Computed values

AuInTe2 (No. 187) (under 1 GPa pressure) was studied in LDA, where its average DOS within approximately ±0.4 eV of the Fermi level equals 0.472 states/eV per atom. NbWCN (Pmn21) was studied in r2SCAN+SOC, where its average DOS within approximately ±0.4 eV of the Fermi level equals 0.114 states/eV per atom. Within r2SCAN+D3(BJ), Nb3AlC2 (P63/mmc) (+2% biaxial strain in the (0001) plane, other dimensions held) is found to have an average DOS within approximately ±0.4 eV of the Fermi level of 0.324 states/eV per atom. NbWMo2Ge8 (No. 47) (+2% strain along the [100] axis, no transverse cell relaxation) was studied in LDA, where its average DOS within approximately ±0.4 eV of the Fermi level equals 0.303 states/eV per atom. Within PBE, Nb4CN3 (No. 187) is found to have an average DOS within approximately ±0.4 eV of the Fermi level of 0.348 states/eV per atom. Within LDA, WSTe (No. 6) (-3% strain along the [010] axis, no transverse cell relaxation) is found to have an average DOS within approximately ±0.4 eV of the Fermi level of 0.295 states/eV per atom. Within rev-vdW-DF2, MnOF (No. 62) (-1.5% equibiaxial strain in (100), other strain components zero) is found to have an average DOS within approximately ±0.4 eV of the Fermi level of 0.216 states/eV per atom, a spin polarization near the Fermi level of 97.69 %, a maximum spin magnetic moment on a single atom of 3.697 μ_B, a strain energy per atom of 5.560 meV per atom and an average in-plane normal stress (+ tensile, − compressive) of -4.693 GPa. Within BLYP, PtNi7Si4 (No. 164) (under 5 GPa pressure) is found to have an average DOS within approximately ±0.4 eV of the Fermi level of 0.477 states/eV per atom. TaNbC2 (No. 174) (+0.8% (0001) biaxial strain) was studied in r2SCAN, where its average DOS within approximately ±0.4 eV of the Fermi level equals 0.476 states/eV per atom, its strain energy per atom equals 1.750 meV per atom and its average in-plane normal stress (+ tensile, − compressive) equals 2.709 GPa. V7WCN5 (No. 38) was studied in r2SCAN, where its average DOS within approximately ±0.4 eV of the Fermi level equals 0.532 states/eV per atom. Within PBE, Hf4ZrNbN6 (No. 156) (+1.5% (0001) biaxial strain) is found to have an average DOS within approximately ±0.4 eV of the Fermi level of 0.333 states/eV per atom, a strain energy per atom of 6.650 meV per atom and an average in-plane normal stress (+ tensile, − compressive) of 5.965 GPa. CoNiSi4 (R-3m) (-2% uniaxial strain along [11-20]) was studied in PBEsol, where its average DOS within approximately ±0.4 eV of the Fermi level equals 0.199 states/eV per atom, its strain energy per atom equals 3.583 meV per atom and its uniaxial stress σ (positive in tension) equals -4.375 GPa. Fe2PtPd (P4/mmm) was studied in optB88-vdW, where its average DOS within approximately ±0.4 eV of the Fermi level equals 0.769 states/eV per atom, its spin polarization near the Fermi level equals -54.74 % and its maximum spin magnetic moment on a single atom equals 2.937 μ_B. TiMo2TaO8 (No. 25) was studied in r2SCAN+rVV10, where its average DOS within approximately ±0.4 eV of the Fermi level equals 0.328 states/eV per atom. Within revPBE, LiCuZr4Sb6 (No. 121) is found to have an average DOS within approximately ±0.4 eV of the Fermi level of 0.551 states/eV per atom. In4SbAlN6 (P3m1) (on the lattice of In4GaAlN6) was studied in PW91, where its average DOS within approximately ±0.4 eV of the Fermi level equals 0.163 states/eV per atom. TiNbAlC (P-3m1) (-4.5% uniaxial strain along [0001], other dimensions held) was studied in PBEsol, where its average DOS within approximately ±0.4 eV of the Fermi level equals 0.351 states/eV per atom, its strain energy per atom equals 27.95 meV per atom and its uniaxial stress σ (positive in tension) equals -14.64 GPa. Within WC, HfTa4NbC6 (P3m1) is found to have an average DOS within approximately ±0.4 eV of the Fermi level of 0.305 states/eV per atom. Ta3Nb4N7 (No. 12) (under 3 GPa pressure) was studied in r2SCAN, where its average DOS within approximately ±0.4 eV of the Fermi level equals 0.365 states/eV per atom. Within optB88-vdW, WReSe4 (No. 11) (under 4 GPa pressure) is found to have an average DOS within approximately ±0.4 eV of the Fermi level of 0.324 states/eV per atom. B1 InN (starting from the Cmcm structure) was studied in PBE, where its average DOS within approximately ±0.4 eV of the Fermi level equals 0.038 states/eV per atom and its E − EZB equals 204.4 meV per atom. Within PBEsol, Li4Mn3NiO8 (No. 166) (remark: not the ground state; doubtful) is found to have an average DOS within approximately ±0.4 eV of the Fermi level of 0.293 states/eV per atom and a spin polarization near the Fermi level of -91.53 %. Mo6C5 (No. 12) was studied in PBE, where its average DOS within approximately ±0.4 eV of the Fermi level equals 0.602 states/eV per atom. Hf3Nb2Se10 (No. 139) was studied in LDA, where its average DOS within approximately ±0.4 eV of the Fermi level equals 0.805 states/eV per atom. Within PBE, TiMo3Co8 (No. 115) is found to have an average DOS within approximately ±0.4 eV of the Fermi level of 1.569 states/eV per atom, a spin polarization near the Fermi level of -12.84 % and a maximum spin magnetic moment on a single atom of 0.566 μ_B. Within r2SCAN, CuIn2Al3O8 (No. 8) (+1.6% (001) biaxial strain) (remark: doubtful) is found to have an average DOS within approximately ±0.4 eV of the Fermi level of 0.095 states/eV per atom. Pt8GeSi7 (No. 8) (+1% (010) biaxial strain) was studied in PBEsol, where its average DOS within approximately ±0.4 eV of the Fermi level equals 0.256 states/eV per atom, its strain energy per atom equals 2.255 meV per atom and its average in-plane normal stress (+ tensile, − compressive) equals 2.140 GPa. Experimentally, Fe (fcc, Fm-3m) has an ordered moment of 0.7 μB (for Fe, metastable fcc phase). Within LDA, Fe (No. 139) is found to have an average DOS within approximately ±0.4 eV of the Fermi level of 1.409 states/eV per atom and a maximum spin magnetic moment on a single atom of 1.308 μ_B. Experimentally, FeP (Pnma) has an ordered moment of 0.37 μB (for Fe, 4.2 K, Fe II site). Within r2SCAN+rVV10, MnP-type FeP (Pnma) is found to have an average DOS within approximately ±0.4 eV of the Fermi level of 0.173 states/eV per atom and a maximum spin magnetic moment on a single atom of 1.273 μ_B. In3Au5S4 (C2/m) was studied in PBE (remark: doubtful), where its average DOS within approximately ±0.4 eV of the Fermi level equals 0.152 states/eV per atom. Ti2WMoTe8 (No. 187) (+1.6% [1-100] uniaxial strain) was studied in optB88-vdW, where its average DOS within approximately ±0.4 eV of the Fermi level equals 0.398 states/eV per atom. Ge3Si5C4 (No. 6) (-1.2% (100) biaxial strain) was studied in PBE, where its average DOS within approximately ±0.4 eV of the Fermi level equals 0.183 states/eV per atom and its average in-plane normal stress (+ tensile, − compressive) equals -2.236 GPa.